Simulation summary

At the DFT-r2SCAN level, La2Mn3FeSi4 (P-4m2) shows a saturation magnetization of 0.18 T and a spin polarisation P(EF) of -4 %.

Experiment gives Fe2C (ε) a saturation moment per atom of 1.15 μB. At the DFT-r2SCAN level, Fe2C (Pbcn) shows a saturation magnetization of 1.61 T and a spin polarisation P(EF) of -71 %.

According to r²SCAN+U, RbScPuCl6 (No. 163) has a saturation magnetization of 0.23 T.

At the r²SCAN+U level, Ni2FeRhO6 (R3) shows a saturation magnetization of 0.82 T and a spin polarisation P(EF) of 100 %.

At the r²SCAN+U+rVV10 level, Fe(NO3)3·5H2O (No. 2) shows a saturation magnetization of 0.23 T.

At the r²SCAN+rVV10 level, Rb2RhI2Br4 (No. 69) shows a saturation magnetization of 0.038 T and a spin polarisation P(EF) of -67 %.

At the DFT-r2SCAN level, NaLi2PdCl6 (No. 1) shows a saturation magnetization of 0.055 T.

According to DFT-r2SCAN, LaEu2TaO6 (No. 12) has a saturation magnetization of 1.09 T.

According to DFT-r2SCAN, CrNi9Cu2 (P4/mmm) has a saturation magnetization of 0.60 T and a spin polarisation P(EF) of -41 %.

According to r²SCAN+U, Ni5GeO4(BO3)2 (Pmc21) has a saturation magnetization of 0.14 T.

At the DFT-r2SCAN level, Sr7La (No. 225) shows a saturation magnetization of 0.061 T and a spin polarisation P(EF) of -41 %.

According to r²SCAN+U, Sr5Ca3Mn4Fe4O24 (Cm) has a saturation magnetization of 0.58 T and a spin polarisation P(EF) of 80 %.

According to DFT-r2SCAN, LaYNi10 (Pmmm) has a saturation magnetization of 0.26 T and a spin polarisation P(EF) of -55 %.

At the DFT-r2SCAN level, Fe3Ni4Pt (No. 51) shows a saturation magnetization of 1.50 T and a spin polarisation P(EF) of -45 %.

According to r²SCAN+U, Fe3O2F4 (P1) has a saturation magnetization of 0.11 T.

According to r²SCAN+U+rVV10, Cr2AmF12 (No. 2) has a saturation magnetization of 0.54 T.